Boltzmann equation in r2SCAN+U gives Mg2FeGaAl2O8 [C2221] a relative contribution of phonon coherences to the lattice thermal conductivity at 300 K (BTE, r2SCAN+U) of 2.86 % and a mean phonon Γ/ω at 300 K (r2SCAN+U BTE) of 0.69 %.

Boltzmann equation in r2SCAN+U gives CuMg(SO4)2 [P21/c] a relative contribution of phonon coherences to the lattice thermal conductivity at 300 K (BTE, r2SCAN+U) of 10.14 % and a mean phonon Γ/ω at 300 K (r2SCAN+U BTE) of 2.00 %.

Boltzmann equation in r2SCAN+U gives NiPtO3 [Pna21] a relative contribution of phonon coherences to the lattice thermal conductivity at 300 K (BTE, r2SCAN+U) of 0.91 % and a mean phonon Γ/ω at 300 K (r2SCAN+U BTE) of 0.76 %.

Boltzmann equation in r2SCAN+U gives NaAgCu2O4 [P-1] a relative contribution of phonon coherences to the lattice thermal conductivity at 300 K (BTE, r2SCAN+U) of 1.98 %.

Boltzmann equation in r2SCAN+U+rVV10 gives O1-CoO2 a relative contribution of phonon coherences to the lattice thermal conductivity at 300 K (BTE, r2SCAN+U) of 0.00 % and a mean phonon Γ/ω at 300 K (r2SCAN+U BTE) of 0.30 %.

Boltzmann equation in r2SCAN+U gives Mo2O3 [R-3c] a relative contribution of phonon coherences to the lattice thermal conductivity at 300 K (BTE, r2SCAN+U) of 1.00 % and a mode-averaged phonon linewidth normalized by frequency at 300 K in r2SCAN with a Hubbard U correction of 0.8 %.

Boltzmann equation in r2SCAN+U gives Cs7Cu7O12(O2)2 [Cmcm] a relative contribution of phonon coherences to the lattice thermal conductivity at 300 K (BTE, r2SCAN+U) of 44.62 %, a mean phonon Γ/ω at 300 K (r2SCAN+U BTE) of 6.44 % and a r2SCAN+U direction-averaged lattice thermal conductivity κL at 300 K of 0.54 W/mK.

Boltzmann equation in r2SCAN+U predicts that SrCu2O3 [Cmmm] has a relative contribution of phonon coherences to the lattice thermal conductivity at 300 K (BTE, r2SCAN+U) of 3.54 % and a mean phonon Γ/ω at 300 K (r2SCAN+U BTE) of 2.25 %.

Boltzmann equation in r2SCAN+U gives CuAl2O4 [I41/amd] a relative contribution of phonon coherences to the lattice thermal conductivity at 300 K (BTE, r2SCAN+U) of 12.63 % and a mean phonon Γ/ω at 300 K (r2SCAN+U BTE) of 2.58 %.

Boltzmann equation in r2SCAN+U gives Sr2Pb2CePrCu3O10 [Cm] a relative contribution of phonon coherences to the lattice thermal conductivity at 300 K (BTE, r2SCAN+U) of 29.76 % and a mean phonon Γ/ω at 300 K (r2SCAN+U BTE) of 6.34 %.

Boltzmann equation in r2SCAN+U gives NaCoO2 [Pna21] a relative contribution of phonon coherences to the lattice thermal conductivity at 300 K (BTE, r2SCAN+U) of 17.00 % and a mean phonon Γ/ω at 300 K (r2SCAN+U BTE) of 4.00 %.

Boltzmann equation in r2SCAN+U gives CuMoO4-III a relative contribution of phonon coherences to the lattice thermal conductivity at 300 K (BTE, r2SCAN+U) of 6.74 % and a mean phonon Γ/ω at 300 K (r2SCAN+U BTE) of 2.11 %.